Calculated properties

| Compound | Space group | System | Functional | Remark | CBM effective mass [m0] |
|---|---|---|---|---|---|
| chalcopyrite magnesium germanium arsenide | - | -1.2% (100) biaxial strain | HSE | - | 0.11 |
| ordered PbS0.75Te0.25 | C2/m, #12 | - | GGA-PBEsol | doubtful | 0.12 |
| BiNbO4 (bismuth niobate) | Cmc21, #36 | under uniaxial strain of +2% in the [100] direction, other dimensions fixed | r²SCAN | doubtful | 1.02 |
| alpha-SnSe | Pnma | +2.25% shear strain between [010] and [001] | vdW-DF2 | - | 0.22 |
| PbZnOTe | P63mc, #186 | - | GGA-PBEsol | - | 0.30 |
| Li9BiSb2 | Immm | +1.5% biaxial strain in the (001) plane, other dimensions held | GLLB-SC | doubtful | 0.35 |
| Sr3AsClBr2 | P4/mmm, #123 | +1% (001) biaxial strain | r²SCAN | - | 0.41 |
| RbMgCuTe2 | I-4m2, #119 | uniaxial strain ∥ [110]: +2% | GGA-PBEsol | - | 0.16 |
| Ge6SnSi3C6 | Pm | +1% biaxial strain in the (001) plane | TASK | - | 0.26 |
| alpha-nickel molybdate | C2/m, #12 | +1.6% (001) biaxial strain | GGA-PBEsol | - | 1.67 |
| LiS (lithium persulfide) | I4/mmm, #139 | - | GGA-PBEsol | - | 0.56 |
| Ag3AlGa2S6 | P31c | +0.8% uniaxial strain along [11-20] | SG4 | doubtful | 0.35 |
| YSc2Al2N5 | R3m, #160 | - | LAK | - | 0.38 |
| NaCl | R3m | -1.5% biaxial strain in the (11-20) plane | PBEsol+D3 | - | 0.48 |
| ordered Sn0.5Ge2.5N4 | F-43m, #216 | - | HSE | - | 0.20 |
| Cu3TaS3Te | R3m | +1% uniaxial strain along [1-100] | r²SCAN | doubtful | 1.14 |
| CuCdAlTe3 | Cm | - | GGA-PBEsol | - | 0.08 |
| PbAg2GeO4 | I222, #23 | - | TPSS | - | 0.71 |
| ZnCd5S2Te4 | P3m1, #156 | - | HSE | - | 0.13 |
| AlBN2 | P-4m2, #115 | - | GGA-PBEsol | - | 0.41 |
| Cs3Cl2Br | P-6m2 | - | GGA-PBEsol | - | 0.40 |
| In5GaAlN7 | R3m | -1.5% uniaxial strain along [0001] | MS0 | - | 0.11 |
| As2SSe2 | C2/m | at 0.5 GPa | rMS-RPBEl | - | 0.16 |
| C5FeS5 | C2/c | at 6 GPa | r²SCAN | - | 3.81 |